Computed values

Compound, Space group, Case, Functional, Remark, Smallest-magnitude principal value of the ¹⁷O hyperfine tensor [MHz], ¹⁷O HFC principal value A_ii (second largest in magnitude) [MHz], Principal component of A(¹⁷O) with the largest absolute value [MHz], Core-polarisation term of the isotropic ¹⁷O HFCC [MHz]
low quartz (silica), -, "Cᵢ, charge +1, spin 1/2, about C1 symmetry, nucleus: O with 2 Si at 1.58 to 1.64 Å, 3.03 Å from the atom with the most spin", HSE06, "a lower, rearranged state exists", -5.83, -5.90, -18.5, 3.02
o-hafnium oxide, Pca2₁, "V_O, charge +1, spin 1/2, on the O site with 3 Hf at a mean 2.10 Å, about C1 symmetry, nucleus: O with 4 Hf at 2.09 to 2.34 Å, 4.49 Å from the atom with the most spin", HSE06, the electron may be partly the host's own, -9.22, -9.34, -21.5, 2.72
corundum (alumina), -, "Hᵢ-F_O associate, charge +1, spin 1/2, about C1 symmetry, nucleus: O with 4 Al at 1.86 to 2.00 Å and 1 H at 2.00 Å, 2.0 Å from the atom with the most spin", HSE06, this charge is never the stable one, -36.1, -36.2, -72.7, 9.23